DFT results

Ag3PS4 (space group Pmn21), +3.6% biaxial strain in the (001) plane, other dimensions held / SevenNet-0 (machine-learned potential) / energy difference ΔE with respect to the unstrained lattice: 12.51 meV/atom / mean in-plane stress (negative in compression): 2.349 GPa
Co4HfZrSi4 (space group C2/m) / DFT-PBEsol / electronic density of states near the Fermi level (within about 0.2 eV): 0.511 states/eV per atom
KLaHfPbO6 (space group F-43m) / MACE-MPA-0 (machine-learned potential) (remark: without LO-TO splitting) / highest phonon wavenumber at q = 0 (without LO–TO splitting): 774 cm-1
CaLa2ZrO6 (space group P21/c) / MACE-MPA-0 (machine-learned potential) / Hill shear modulus: 57.20 GPa / VRH Young's modulus: 149.2 GPa
Tl2ClBr (space group P4mm), keeping the Cs2ClBr lattice / HSEsol / computed E_gap: 3.19 eV
Cu4In3Sn (space group Pmm2) / DFT-PBE / volume per atom: 18.4 A^3/atom
Fe3CoPdNi7 (space group Pmm2), biaxially strained by -0.75% in the (001) plane / EAM (force field) / energy difference ΔE with respect to the unstrained lattice: 0.588 meV/atom / mean in-plane stress (negative in compression): -1.126 GPa
Hf3Zr2N5 (space group R-3m) / MACE-MPA-0 (machine-learned potential) / Hill shear modulus: 130.5 GPa / VRH Young's modulus: 335.9 GPa / elastic stiffness coefficient c11: 434.9 GPa / elastic stiffness coefficient c12: 172.0 GPa / elastic stiffness coefficient c13: 191.5 GPa / elastic stiffness coefficient c33: 392.7 GPa
Cu2GeO2 (space group C2/c) / DFT-PBEsol / calculated density: 6.216 g/cm3 / mean nearest-neighbour (NN) spacing: 1.882 Å / unit-cell parameter a: 7.605 Å / b-axis lattice constant: 7.820 Å / lattice parameter c: 5.406 Å / conventional unit cell angle β: 129.6 degrees
Cd4Zn4Te7Se (space group P3m1) / Stillinger-Weber (force field) / lowest optical-branch frequency at the BZ center (negative for an imaginary mode): 56.98 cm-1
Ge2SiC (space group P3m1), at a pressure of 1.5 GPa / DFT (LDA) / volume per atom: 15.2 A^3/atom
MnB2 (space group P6/mmm), -3.6% biaxial strain in the (11-20) plane, other dimensions held / DFT-PBE (remark: not the ground state; without LO-TO splitting) / highest phonon wavenumber at q = 0 (without LO–TO splitting): 982 cm-1